Calculated properties

a study of an altermagnet's splitting in HSE06 (with r2SCAN's k-mesh correction) gives KPdRuF7 (space group C2/c) (remark: from a coarse k-mesh) a HSE06-calculated average altermagnetic (AM) splitting of opposite-spin bands of 0.036 eV.